Computed values

DFT (PBEsol) predicts that W-site Ar impurity at the screw dislocation (b = 1/2⟨111⟩) in wolfram (W) (Im-3m, No. 229) (Burgers vector 1/2⟨111⟩, line along ⟨111⟩, one defect per 8.2 Å of line) (remark: the same calculation in r2SCAN missed its lab check) has a binding energy to the dislocation (positive = attractive) of 1.47 eV.
r2SCAN meta-GGA predicts that B-site Cd in the core of the 90° B-core Shockley partial in boron monoarsenide (BAs) (F-43m, No. 216) (Burgers vector 1/6⟨112⟩, line along ⟨110⟩, glide plane (111), core structure: glide set, with the double-period reconstruction, one defect per 13.5 Å of line) (remark: this method missed its lab check in Si; the clean dislocation would itself be charged) has an Eb to the dislocation (Eb > 0 attractive), EF at midgap, q_core = 0, q_bulk = -1 of 1.24 eV.
HSE06 on r2SCAN geometries gives Al-site In in the core of the 30° Al-core Shockley partial in aluminium arsenide (AlAs) (F-43m, No. 216) (Burgers vector 1/6⟨112⟩, line along ⟨110⟩, glide plane (111), core structure: glide set, with its core atoms paired along the line, one defect per 16.1 Å of line) (remark: the same calculation in r2SCAN missed its lab check in Si) a defect–dislocation binding energy at EF = EV + 0.86 eV, positive for attraction of 0.23 eV and a defect–dislocation binding energy at EF = EV + 1.83 eV, positive for attraction of 0.18 eV.
r2SCAN on PBEsol geometries gives substitutional Ga on the Ta site at the 1/2⟨111⟩ 71° mixed dislocation in elemental tantalum (Ta) (Im-3m, No. 229) (Burgers vector 1/2⟨111⟩, line along ⟨111⟩, glide plane (110), one defect per 8.5 Å of line) (remark: this method missed its lab check) a binding energy to the dislocation (positive = attractive) of 0.75 eV.
HSE06 on r2SCAN geometries predicts that perfect 60° dislocation with an interstitial Mo at its core, in elemental silicon (Si) (Fd-3m, No. 227) (Burgers vector 1/2⟨110⟩, line along ⟨110⟩, glide plane (111), core structure: glide set, with a 5/7 ring and its core atoms paired along the line, one defect per 15.4 Å of line) (remark: the same calculation in r2SCAN missed its lab check) has a defect–dislocation binding energy at EF = EV + 0.23 eV, positive for attraction of 0.51 eV and a defect–dislocation binding energy at EF = EV + 0.73 eV, positive for attraction of 0.37 eV.
r2SCAN meta-GGA predicts that P-site O in the core of the 30° P-core Shockley partial in gallium monophosphide (GaP) (F-43m, No. 216) (Burgers vector 1/6⟨112⟩, line along ⟨110⟩, glide plane (111), core structure: glide set, with its core atoms paired along the line, one defect per 15.4 Å of line) (remark: this method missed its lab check in Si; includes the potential of a charged line, which depends on the cell) has an Eb to the dislocation (Eb > 0 attractive), EF at midgap, q_core = -1, q_bulk = +1 of 2.17 eV, a binding energy to the dislocation in charge state +1 (positive = attractive) of 0.52 eV and a binding energy to the dislocation in charge state -1 (positive = attractive) of 2.57 eV.
HSE06 on r2SCAN geometries gives S replacing N at an edge-type threading dislocation with an a-type Burgers vector in gallium mononitride (GaN) (P63mc, No. 186) (Burgers vector 1/3⟨11-20⟩, line along [0001], glide plane (1-100), core structure: 8 ring, one defect per 10.4 Å of line) (remark: the same calculation in r2SCAN missed its lab check in Si; the clean core has a lower form, which was corrected for; the core shifts or is rebuilt, so it depends on the defects' spacing) a defect–dislocation binding energy at EF = EV + 0.65 eV, positive for attraction of 2.02 eV and a defect–dislocation binding energy at EF = EV + 2.84 eV, positive for attraction of 3.47 eV.
HSE06 on r2SCAN geometries gives In-site Mn in the core of the 90° In-core Shockley partial in indium monophosphide (InP) (F-43m, No. 216) (Burgers vector 1/6⟨112⟩, line along ⟨110⟩, glide plane (111), core structure: glide set, with the double-period reconstruction, one defect per 16.7 Å of line) (remark: the same calculation in r2SCAN missed its lab check in Si; includes the potential of a charged line, which depends on the cell) a defect–dislocation binding energy at EF = EV + 0.82 eV, positive for attraction of 0.60 eV and a defect–dislocation binding energy at EF = EV + 1.35 eV, positive for attraction of -0.30 eV.